Calculated properties

formula	symmetry	system	theory	remark	result	measured
Hg2AlGa3Se4	Cm	-	AK13	-	direction-averaged hole mass mh (harmonic mean) 1.593 m_0	-
BaGd2PdO5	P4/mbm	(101) slab, 4.4 Å film	HSE06	doubtful: it includes the strain energy of another functional's geometry	surface energy σ 1.13 J m-2	-
NiAuAgIn2	P3m1	(11-20) slab, 4.4 Å film	HISS	doubtful: it includes the strain energy of another functional's geometry	surface energy σ 0.85 J m-2	-
Hf3Zr3CN3	P1	Zr-site Ti (next to 2 C and 4 N), 1 in 9	r2SCAN	-	substitution energy E_sub 0.51 eV	-
AgAlGeSe4	I-4	Se-site Cl, 1 in 20	PBEsol	-	calculated energy of the lowest unoccupied state relative to the highest occupied state 0.173 eV	-
orthorhombic Cu2ZnSiS4	-	Zn-site Bi, 1 in 4	r2SCAN+D4	-	calculated maximum bandgap in the neighbourhood of the Fermi energy 0.624 eV; calculated energy of the lowest unoccupied state relative to the highest occupied state 0.624 eV	undoped Cu2ZnSiS4 (orthorhombic, wurtzite-derived, Pmn21): band gap 3.04 eV
CaLaAgSe3	P21/m	Se-site Te (next to 1 Ag), 1 in 12	r2SCAN	-	calculated maximum bandgap in the neighbourhood of the Fermi energy 1.280 eV; calculated energy of the lowest unoccupied state relative to the highest occupied state 1.280 eV	-
PdNb2Te6	C2/m	-	r2SCAN+D3(BJ)	-	ΔHf -0.47 eV/atom	-